First-principles data

At the PBEsol (partly with r²SCAN force constants) + T-matrix and Boltzmann transport level, a carbon substitutional on zinc in cubic zinc telluride (ZnTe) (F-43m, #216) (electrically neutral, 1x10^20 defects/cc) (remark: the same calculation in r2SCAN missed its lab check; from a small supercell, whose images affect the defect strongly) shows a mean phonon-defect scattering rate τ⁻¹ at a frequency of 0.5 THz of 0.34 ns⁻¹, a mean phonon-defect scattering rate τ⁻¹ at a frequency of 1 THz of 13 ns⁻¹, a mean phonon-defect scattering rate τ⁻¹ at a frequency of 1.5 THz of 38 ns⁻¹ and a mean phonon-defect scattering rate τ⁻¹ at a frequency of 2 THz of 37 ns⁻¹.
At the PBEsol (partly with r²SCAN force constants) + T-matrix and Boltzmann transport level, a chlorine substitutional on oxygen in alpha-gallium sesquioxide (R-3c, #167) (charge state +1, free-carrier scattering neglected, defect concentration 1 × 10²⁰ cm⁻³) (remark: the same calculation in r2SCAN missed its lab check on dopants that give free carriers; the defect's scattering is probably a little low) shows a mean phonon-defect scattering rate τ⁻¹ at a frequency of 1.5 THz of 1.1 ns⁻¹, a mean phonon-defect scattering rate τ⁻¹ at a frequency of 2 THz of 4.1 ns⁻¹, a mean phonon-defect scattering rate τ⁻¹ at a frequency of 3 THz of 65 ns⁻¹, a mean phonon-defect scattering rate τ⁻¹ at a frequency of 4 THz of 75 ns⁻¹, a mean phonon-defect scattering rate τ⁻¹ at a frequency of 6 THz of 75 ns⁻¹ and a mean phonon-defect scattering rate τ⁻¹ at a frequency of 8 THz of 110 ns⁻¹.
At the PBEsol (partly with r²SCAN force constants) + T-matrix and Boltzmann transport level, a cobalt interstitial in zinc-blende gallium monoarsenide (F-43m, #216) (1 × 10^20 defects per cm^3, each with charge +1 and 2 unpaired electrons, no phonon scattering by free carriers) (remark: the same calculation in r2SCAN missed its lab check on dopants that give free carriers; the defect's scattering is probably a little low; leaves out scattering by the defect's spin or reorientation) shows a mean phonon-defect scattering rate τ⁻¹ at a frequency of 0.5 THz of 0.034 ns⁻¹, a mean phonon-defect scattering rate τ⁻¹ at a frequency of 1 THz of 0.90 ns⁻¹, a mean phonon-defect scattering rate τ⁻¹ at a frequency of 1.5 THz of 16 ns⁻¹, a mean phonon-defect scattering rate τ⁻¹ at a frequency of 2 THz of 63 ns⁻¹, a mean phonon-defect scattering rate τ⁻¹ at a frequency of 3 THz of 58 ns⁻¹ and a mean phonon-defect scattering rate τ⁻¹ at a frequency of 4 THz of 7.4 ns⁻¹.
At the PBEsol (partly with r²SCAN force constants) + T-matrix and Boltzmann transport level, a lithium substitutional on carbon in 3C-carborundum (net charge +1, 2 unpaired e⁻, Li relaxes off-site to a V-Li_i-like complex, 1E20 defects/cc, no scattering by free electrons or holes) (remark: the same calculation in r2SCAN missed its lab check on dopants that give free carriers; the defect's scattering is probably a little low; leaves out scattering by the defect's spin or reorientation; from a small supercell, whose images affect the defect strongly; rough, as an atom is too loosely held to be harmonic; sensitive to a small gap between the defect's levels) shows a mean phonon-defect scattering rate τ⁻¹ at a frequency of 2 THz of 28 ns⁻¹, a mean phonon-defect scattering rate τ⁻¹ at a frequency of 3 THz of 62 ns⁻¹, a mean phonon-defect scattering rate τ⁻¹ at a frequency of 4 THz of 290 ns⁻¹, a mean phonon-defect scattering rate τ⁻¹ at a frequency of 6 THz of 170 ns⁻¹, a mean phonon-defect scattering rate τ⁻¹ at a frequency of 8 THz of 160 ns⁻¹ and a mean phonon-defect scattering rate τ⁻¹ at a frequency of 12 THz of 160 ns⁻¹.
According to r²SCAN + T-matrix and Boltzmann transport, a lanthanum substitutional on beryllium in wurtzite beryllium monoxide (P6_3mc, #186) (charge state +1, free-carrier scattering neglected, defect concentration 1 × 10²⁰ cm⁻³) (remark: this method missed its lab check on dopants that give free carriers; the defect's scattering is probably a little low) has a mean phonon-defect scattering rate τ⁻¹ at a frequency of 3 THz of 500 ns⁻¹, a mean phonon-defect scattering rate τ⁻¹ at a frequency of 4 THz of 210 ns⁻¹, a mean phonon-defect scattering rate τ⁻¹ at a frequency of 6 THz of 70 ns⁻¹, a mean phonon-defect scattering rate τ⁻¹ at a frequency of 8 THz of 91 ns⁻¹, a mean phonon-defect scattering rate τ⁻¹ at a frequency of 12 THz of 160 ns⁻¹ and a mean phonon-defect scattering rate τ⁻¹ at a frequency of 16 THz of 210 ns⁻¹.
According to PBEsol (partly with r²SCAN force constants) + T-matrix and Boltzmann transport, an iron interstitial in cubic magnesium monoxide (MgO) (Fm-3m, #225) (1 × 10^20 defects per cm^3, each with charge +3 and 5 unpaired electrons, no phonon scattering by free carriers) (remark: the same calculation in r2SCAN missed its lab check on dopants that give free carriers; the defect's scattering is probably a little low; leaves out scattering by the defect's spin or reorientation) has a mean phonon-defect scattering rate τ⁻¹ at a frequency of 2 THz of 360 ns⁻¹, a mean phonon-defect scattering rate τ⁻¹ at a frequency of 3 THz of 960 ns⁻¹, a mean phonon-defect scattering rate τ⁻¹ at a frequency of 4 THz of 360 ns⁻¹, a mean phonon-defect scattering rate τ⁻¹ at a frequency of 6 THz of 280 ns⁻¹, a mean phonon-defect scattering rate τ⁻¹ at a frequency of 8 THz of 270 ns⁻¹ and a mean phonon-defect scattering rate τ⁻¹ at a frequency of 12 THz of 360 ns⁻¹.
At the r²SCAN + T-matrix and Boltzmann transport level, Mo on B's site in cubic BAs (F-43m) (neutral, 1 unpaired electron, 1e20 defects/cm³) (remark: this method missed its lab check; leaves out scattering by the defect's spin or reorientation; rough, as its electronic state depends on the k-points) shows a mean phonon-defect scattering rate τ⁻¹ at a frequency of 1.5 THz of 1.1 ns⁻¹, a mean phonon-defect scattering rate τ⁻¹ at a frequency of 2 THz of 5.8 ns⁻¹, a mean phonon-defect scattering rate τ⁻¹ at a frequency of 3 THz of 260 ns⁻¹, a mean phonon-defect scattering rate τ⁻¹ at a frequency of 4 THz of 90 ns⁻¹, a mean phonon-defect scattering rate τ⁻¹ at a frequency of 6 THz of 76 ns⁻¹ and a mean phonon-defect scattering rate τ⁻¹ at a frequency of 8 THz of 48 ns⁻¹.
According to PBEsol (partly with r²SCAN force constants) + T-matrix and Boltzmann transport, a chromium substitutional on germanium in zinc-blende Ge0.5Si0.5 (modeled as ordered, net defect charge -1 e, 2S = 3, defects at 1 × 10²⁶ m⁻³, scattering by free carriers omitted) (remark: the same calculation in r2SCAN missed its lab check on dopants that give free carriers; leaves out scattering by the defect's spin or reorientation; rough, as its electronic state depends on the k-points; the real, disordered material conducts heat much less well) has a mean phonon-defect scattering rate τ⁻¹ at a frequency of 0.5 THz of 3.1 ns⁻¹, a mean phonon-defect scattering rate τ⁻¹ at a frequency of 1 THz of 910 ns⁻¹, a mean phonon-defect scattering rate τ⁻¹ at a frequency of 1.5 THz of 58 ns⁻¹, a mean phonon-defect scattering rate τ⁻¹ at a frequency of 2 THz of 52 ns⁻¹, a mean phonon-defect scattering rate τ⁻¹ at a frequency of 3 THz of 82 ns⁻¹ and a mean phonon-defect scattering rate τ⁻¹ at a frequency of 4 THz of 75 ns⁻¹.